Computed values

According to r2SCAN meta-GGA, a substitutional Cu impurity at the Mg site in cubic ordered Mg₀.₂₅Zn₀.₇₅Se (P4̄3m) (ordered alloy) (remark: the spin is unsure) has a number of unpaired electrons (q = +1) of 2, a number of unpaired electrons (q = 0) of 1, a number of unpaired electrons (q = -1) of 0.0, a local magnetic moment on the Cu atom in charge state +1, within its PAW sphere of 0.47 Bohr magnetons and a local magnetic moment on the Cu atom in charge state 0, within its PAW sphere of 0.38 Bohr magnetons. According to r2SCAN+rVV10, interstitial Ta in Mg3CdTe4 (P-43m) (an ordered alloy) (remark: the spin is unsure; a lower state may be missing) has a number of unpaired electrons (q = +3) of 2, a number of unpaired electrons (q = +2) of 3, a number of unpaired electrons (q = +1) of 2, a local magnetic moment on the Ta atom in charge state +3, within its PAW sphere of 1.33 Bohr magnetons, a local magnetic moment on the Ta atom in charge state +2, within its PAW sphere of 1.81 Bohr magnetons and a local magnetic moment on the Ta atom in charge state +1, within its PAW sphere of 1.31 Bohr magnetons.